Computed values

Within PBEsol, layered hexagonal (held flat) AlN with P on 8.33% of the anion sites (stress-free, Al48P4N44 cell) (remark: not checked against measurements) is found to have an energy relative to the wurtzite phase of 316.6 meV per formula unit. Within rev-vdW-DF2, the reaction Rh(hfac)* + H* → Rh* + Hhfac* on Rh(100) (Hhfac: hexafluoroacetylacetone (enol), hfac: hexafluoroacetylacetonate) (remark: this method missed its lab check; a bond is so stretched that an adsorbate may be little more than its pieces) is found to have an activation barrier from the separately adsorbed reactants of 1.19 eV. An O atom (neighbours Ga at 1.86 Å (which has 5 O), Ga at 1.90 Å (4 O), Zn at 2.03 Å (5 O); 2.73 Å from the defect) at interstitial H (charge -1; as H on metal; nearest metals Ga at 1.6 Å, Ga at 1.8 Å, Ga at 2.8 Å, In at 3.0 Å and Ga at 3.2 Å) in non-crystalline In–Ga–Zn oxide with [In]:[Ga]:[Zn] = 1:2:1 was studied in HSE06 on r2SCAN geometries (remark: such values missed their lab check; a learned potential made the glass; usually not the lowest form at this charge), where its quadrupole coupling C_Q of ¹⁷O equals 4.80 MHz and its field-gradient asymmetry η equals 0.19. Within r2SCAN on HSE06 geometries, the lithium-titanium pair (Li_{Al}–Ti_{Al}) in wurtzite AlN (charge +1, spin 1, about C1 symmetry, nucleus: N with 3 Al at 1.89 to 1.90 Å and 1 Li at 2.28 Å, 3.45 Å from the atom with the most spin) (remark: the ground state is unsure; in a test radical the isotropic part was over 25% off the all-electron value) is found to have an isotropic ¹⁴N hyperfine coupling a of 19.8 MHz and an axial ¹⁴N hyperfine coupling b (A∥ = a + 2b) of 15.9 MHz. The etch step (*N)2(*NH)SiF + HCl(g) → (*N)(*NH)SiClF + *NH (HCl breaking the Si-N back bond (to *N)) on β-Si3N4(0001) with 6.0 NH2 and 6.0 NH per nm² (1.50 nm² cell) was studied in ωB97M-V//r2SCAN+rVV10 (remark: r2SCAN+rVV10 missed its lab check on barriers; a higher saddle may lie on the way; the saddle covers only a later part of the step), where its activation barrier (from the adsorbed state) equals 2.57 eV and its transition-state energy (relative to the separated reactants) equals 1.57 eV. Within r2SCAN+rVV10, a shorted capacitor of polar (Pca21) Hf0.5Zr0.5O2 (001) between O-ended RuO2(100) electrodes (8 cation planes thick, ordered alloy, rutile RuO2 strained to fit the film, abrupt single-domain model, polarization counted from cubic fluorite, with 1/2 O added and 1/2 H added for each outermost cation at its top interface, polarized away from the top interface, at the interface that the polarization points toward) (remark: not checked against measurements; the film became distorted at an interface; the film reconstructed here) is found to have an areal density of contacts from the film's Zr to the electrode's O of 6.3 per nm², a shortest length of contacts from the film's Zr to the electrode's O of 2.04 Å, a mean length of contacts from the film's Zr to the electrode's O of 2.22 Å, an areal density of contacts from the film's Hf to the electrode's Ru of 6.3 per nm², a shortest length of contacts from the film's Hf to the electrode's Ru of 2.67 Å and a mean length of contacts from the film's Hf to the electrode's Ru of 3.22 Å. nitrogen-doped 2H-MoSe2 (P63/mmc) at a doping level of 3.2×10²⁰ atoms/cm³ (1% Se-site substitution) (non-SOC calculation, bulk layered phase, ordered array of charge-neutral dopants, undoped lattice constants from r2SCAN+rVV10) was studied in TASK on r2SCAN+rVV10 geometries (remark: not checked against measurements; its carriers are neither clearly free nor bound), where its computed gap between the doped cell's filled and empty bands (at the sampled k-points) equals 0.045 eV. The germanium-vacancy pair (Ge_{La}–V_{La}) in hexagonal La2O3 (in the q = -2 charge state) was studied in r2SCAN (remark: such values missed their lab check), where its initial-state O 1s binding-energy shift from the perfect crystal (one atom 1.3 Å from the defect's centre) equals 0.17 eV, its initial-state O 1s binding-energy shift from the perfect crystal (one atom 1.9 Å from the defect's centre) equals 0.52 eV, its initial-state O 1s binding-energy shift from the perfect crystal (mean over 2 atoms 2.9 Å from the defect's centre) equals 0.65 eV, its initial-state O 1s binding-energy shift from the perfect crystal (mean over 2 atoms 3.1 Å from the defect's centre) equals -0.56 eV, its initial-state O 1s binding-energy shift from the perfect crystal (one atom 3.6 Å from the defect's centre, the lower in value of 2 sorts there) equals -0.49 eV and its initial-state O 1s binding-energy shift from the perfect crystal (one atom 3.6 Å from the defect's centre, the higher in value of 2 sorts there) equals -0.42 eV.